* Ru5CuAl6 [Cmmm, #65], neutral Ru vacancy (site 2 of 3), 24-site supercell: DFT-PBEsol D(E) averaged from about 0.4 eV below to about 0.4 eV above EF 0.417 states/eV per atom
* Hf3ZrC4 [R-3m, #166], neutral C vacancy (next to 3 Hf and 3 Zr), 32-site supercell: PW91 D(E) averaged from about 0.4 eV below to about 0.4 eV above EF 0.194 states/eV per atom
* TaNi2 [I4/mmm], Ti substituting for Ta, 11.1% Ti: DFT-PBEsol D(E) averaged from about 0.4 eV below to about 0.4 eV above EF 0.486 states/eV per atom
* Pt, neutral lattice vacancy, 27-site supercell: DFT (LDA) D(E) averaged from about 0.4 eV below to about 0.4 eV above EF 1.472 states/eV per atom
* Cd3SeTe2 [C2], neutral Te-on-Cd antisite (next to 2 Se and 2 Te), 24-atom cell: optB88-vdW D(E) averaged from about 0.4 eV below to about 0.4 eV above EF 0.075 states/eV per atom
* HfNi4P2 [P42/mnm]: DFT (LDA) D(E) averaged from about 0.4 eV below to about 0.4 eV above EF 0.673 states/eV per atom
* InAl5As6 [P-3m1, #164], neutral F interstitial defect, 36-site supercell: DFT-PBE D(E) averaged from about 0.4 eV below to about 0.4 eV above EF 0.225 states/eV per atom
* TaW5Mo2 [Pm, #6]: DFT-PBE D(E) averaged from about 0.4 eV below to about 0.4 eV above EF 0.460 states/eV per atom
* Hf2AuCuSi4 [P-4m2, #115]: AM05 (remark: doubtful) D(E) averaged from about 0.4 eV below to about 0.4 eV above EF 0.352 states/eV per atom
* PtPdGeSi [P21/m, #11], Cu at the Pt position, 25% Cu substitution: DFT-PBE D(E) averaged from about 0.4 eV below to about 0.4 eV above EF 0.302 states/eV per atom
* TaSiC2 [P3m1]: SCAN D(E) averaged from about 0.4 eV below to about 0.4 eV above EF 0.393 states/eV per atom
* La2Al2I [P63/mmc]: r2SCAN+D3(BJ)-ATM D(E) averaged from about 0.4 eV below to about 0.4 eV above EF 0.405 states/eV per atom
* YSb [Immm]: DFT-PBEsol D(E) averaged from about 0.4 eV below to about 0.4 eV above EF 0.172 states/eV per atom, polarization-averaged intraband plasma energy 2.770 eV, orientation-averaged ρλ product 47.74 10⁻¹⁶ Ω m²
* pyrite-type PtSb2, neutral Sb-on-Pt antisite, 48-site supercell: DFT (r2SCAN) D(E) averaged from about 0.4 eV below to about 0.4 eV above EF 0.182 states/eV per atom
* Ni2CuAl3 [P4mm, #99]: vdW-DF-cx D(E) averaged from about 0.4 eV below to about 0.4 eV above EF 0.319 states/eV per atom
* RuCuAl [Fmmm, #69], neutral Ru-on-Cu antisite, 24-site supercell: DFT-PBEsol D(E) averaged from about 0.4 eV below to about 0.4 eV above EF 0.616 states/eV per atom
* SrIrO3 [Cmcm]: r2SCAN+rVV10 (remark: doubtful) D(E) averaged from about 0.4 eV below to about 0.4 eV above EF 0.488 states/eV per atom
* Pt2AuAg [P2/m], Ga substituting for Au, 25% Ga: DFT-PBEsol D(E) averaged from about 0.4 eV below to about 0.4 eV above EF 0.485 states/eV per atom
* CuSe2 [Pa-3, #205]: DFT (LDA) D(E) averaged from about 0.4 eV below to about 0.4 eV above EF 0.557 states/eV per atom
* Si2GeSn [P3m1], Bi substituting for Sn, 25% Bi: revTPSS D(E) averaged from about 0.4 eV below to about 0.4 eV above EF 0.211 states/eV per atom
* SnSi2Ge3 [P3m1, #156], neutral Si-on-Ge antisite (next to 4 Si), 24-site supercell: LDA+SOC D(E) averaged from about 0.4 eV below to about 0.4 eV above EF 0.105 states/eV per atom
* Si2GeC [P-4m2, #115]: DFT (LDA) D(E) averaged from about 0.4 eV below to about 0.4 eV above EF 0.167 states/eV per atom, maximum zone-centre vibrational frequency of the computational cell 632.5 cm⁻¹
* ZrTa2Si6 [C222, #21], neutral Ta vacancy, 36-site supercell: DFT-PBE D(E) averaged from about 0.4 eV below to about 0.4 eV above EF 0.300 states/eV per atom
* Mg6CuSb [Amm2, #38]: rSCAN D(E) averaged from about 0.4 eV below to about 0.4 eV above EF 0.309 states/eV per atom
* Ni6GeSi [P4/mmm, #123]: DFT-PBE (remark: doubtful) D(E) averaged from about 0.4 eV below to about 0.4 eV above EF 0.568 states/eV per atom
* Sr2SnRuO6 [I4/m, #87], N at the O position (6-fold site), 16.7% N substitution: DFT-PBEsol D(E) averaged from about 0.4 eV below to about 0.4 eV above EF 0.441 states/eV per atom, spin polarisation near the Fermi level 24.44 %, total spin magnetic moment of the cell 1.013 μB, maximum atom-resolved spin moment 0.554 μB
* B19 TiPt [Pmma, #51], Co at the Pt position, 1/16 substitution: DFT (r2SCAN) D(E) averaged from about 0.4 eV below to about 0.4 eV above EF 0.918 states/eV per atom
* Ta6CN2 [P312, #149]: DFT-PBE D(E) averaged from about 0.4 eV below to about 0.4 eV above EF 0.308 states/eV per atom
* BaSn5 [P6/mmm], Ge substituting for Sn (4-fold site), 3.33% Ge: DFT-PBEsol D(E) averaged from about 0.4 eV below to about 0.4 eV above EF 0.447 states/eV per atom
* CuAl7 [R-3m], neutral Al-on-Cu antisite, 32-atom cell: DFT (LDA) D(E) averaged from about 0.4 eV below to about 0.4 eV above EF 0.353 states/eV per atom
* HfTiSi2 [Pmc21, #26], neutral Ti vacancy, 32-site supercell: rSCAN D(E) averaged from about 0.4 eV below to about 0.4 eV above EF 0.391 states/eV per atom
* Ti3AlC2 MAX phase, Hf at the Ti position (3-fold site), 1/24 substitution: DFT-PBEsol D(E) averaged from about 0.4 eV below to about 0.4 eV above EF 0.320 states/eV per atom